Calculated properties

DFT (PBEsol) predicts that the band of the C-C stretch of CH bonded to two C and Hf (the lower in wavenumber of 2 such; 2 modes per cell) at the reacting site before the step O-Hf(C5H5)2Cl* + H2O → O-Hf(C5H5)2(OH)* + HCl (earlier: HfCp2Cl2 binds at O-H and loses Cl as HCl) on α-cristobalite SiO2(101) slab bearing 4.9 single silanols (≡Si-OH) per square nanometer of surface (simulation cell of 1.6 nm²) (remark: not checked against measurements) has an absolute IR intensity A per cell (E-field perpendicular to the surface) of 1.5 km/mol.